First-principles data

| crystal | space group | theory | formation energy from the elements [eV per atom] |
|---|---|---|---|
| cubic TmPd2Sb | Fm-3m, no. 225 | r2SCAN | -0.91 |